First-principles data

At the r²SCAN level, InCuBaSi<sub>2</sub> (space group I-4m2) (on the lattice of BaCuAlSi2) shows a nearest-neighbor distance averaged over all atoms of 2.652 Å and an In-site bond length averaged over the 4 nearest neighbours of 2.597 Å.

According to r²SCAN, ZnSiN2 (space group R3m) (on the lattice of ZnGeN2) has a nearest-neighbor distance averaged over all atoms of 1.815 Å and a Si-site bond length averaged over the 4 nearest neighbours of 1.873 Å.

According to r²SCAN, AuCa<sub>4</sub> (space group Pm-3m) (on the lattice of Ca4Ni) has a nearest-neighbor distance averaged over all atoms of 3.021 Å and an Au-site bond length averaged over the 6 nearest neighbours of 2.789 Å.

At the r²SCAN level, Na3PSe4 (space group Pmn21) (on the lattice of Ag3PSe4) shows a nearest-neighbor distance averaged over all atoms of 2.435 Å and a Na-site bond length averaged over the 6 nearest neighbours of 2.994 Å.